Calculated properties

r2SCAN molecular dynamics run on Si(100)-(2×1):Cl with one Cl per dimer Si atom, one impact of a neutral 50 eV Ar atom, incident at 75° from the normal, on a line that passes 0.97 Å from Cl 1.9 Å above the top and 0.70 Å from Cl 1.9 Å above the top, slab at 0 K (remark: not checked against measurements; a longer run might end differently; one trajectory, not a mean) finished: residual broken-bond count in the slab = 0.00
r2SCAN molecular dynamics run on clean (111)-oriented platinum surface, one impact of a neutral 4 eV Xe atom, polar angle of incidence 45°, impact parameters of 0.70 Å and 1.57 Å with respect to two first-layer Pt atoms, surface temperature 0 K (remark: not checked against measurements; one trajectory, not a mean) finished: residual broken-bond count in the slab = 0.00
r2SCAN molecular dynamics run on clean (110)-oriented molybdenum surface, one impact of a neutral 15 eV Ar atom, incident along the normal, on a line that passes 0.87 Å from Mo at the top and 0.84 Å from Mo 2.1 Å below the top, slab at 0 K (remark: not checked against measurements; one trajectory, not a mean) finished: residual broken-bond count in the slab = 0.00